Calculated properties

Task: estimate the r²SCAN+rVV10 result for C8H8N18O8 (P-1, No. 2).
Answer: average Bader charge of C 1.44 e, average Bader charge of H 0.52 e, average Bader charge of O -0.47 e and average Bader charge of N -0.66 e

Task: estimate the DFT-r2SCAN result for GeO4Rb4 (P2_1/c, No. 14).
Answer: average Bader charge of Rb 0.83 e, average Bader charge of Ge 2.32 e and average Bader charge of O -1.41 e

Task: estimate the DFT-r2SCAN result for Ag4TeSe (Amm2).
Answer: average Bader charge of Ag 0.24 e, average Bader charge of Te -0.36 e and average Bader charge of Se -0.61 e

Q: What does DFT-r2SCAN give for B2TaW (Pmc2_1, No. 26)?
A: The average Bader charge of Ta is 1.35 e, the average Bader charge of W is 0.62 e and the average Bader charge of B is -0.99 e.